{"formula": "MgScNO", "sg": "P4/mmm", "case": "+2.4% uniaxial strain along [001]", "xc": "SCAN", "ΔE vs. the undeformed cell [meV per atom]": 5.384, "uniaxial stress (tension positive) [GPa]": 6.872}
{"formula": "Al3As2Sb", "sg": "I-4m2", "case": "+2.25% equibiaxial strain in (110)", "xc": "PET-OMat-S+D3(BJ) (machine-learned potential)", "ΔE vs. the undeformed cell [meV per atom]": 7.013, "average in-plane normal stress (+ tensile, − compressive) [GPa]": 2.015}
{"formula": "rutile SnO2", "sg": "P42/mnm", "case": "+0.8% uniaxial strain along [110]", "xc": "PET-OMat-S (machine-learned potential)", "ΔE vs. the undeformed cell [meV per atom]": 0.734, "uniaxial stress (tension positive) [GPa]": 2.316}
{"formula": "GaAl3BAs5", "sg": "R3m", "case": "-2.25% equibiaxial strain in (0001)", "xc": "r2SCAN+D3(BJ)-ATM", "ΔE vs. the undeformed cell [meV per atom]": 12.41, "average in-plane normal stress (+ tensile, − compressive) [GPa]": -4.384}
{"formula": "ordered Cs0.5K0.5InO", "sg": "Cm", "case": "+2.4% [001]/[010] shear strain", "xc": "optB88-vdW", "ΔE vs. the undeformed cell [meV per atom]": 0.843, "shear component of the stress tensor [GPa]": 0.426}
{"formula": "LiZrSe2", "sg": "P-3m1", "case": "+0.75% uniaxial deformation along [0001]", "xc": "MACE-MPA-0 (machine-learned potential)", "ΔE vs. the undeformed cell [meV per atom]": 0.331, "uniaxial stress (tension positive) [GPa]": 0.702}
{"formula": "bromellite (BeO)", "case": "+1.2% uniaxial deformation along [1-100]", "xc": "Tersoff (force field)", "ΔE vs. the undeformed cell [meV per atom]": 1.452, "uniaxial stress (tension positive) [GPa]": 5.268}
{"formula": "ordered Ba0.5Ca0.5S", "sg": "R-3m", "case": "-0.8% equibiaxial strain in (0001)", "xc": "LAK", "ΔE vs. the undeformed cell [meV per atom]": 1.074, "average in-plane normal stress (+ tensile, − compressive) [GPa]": -0.760}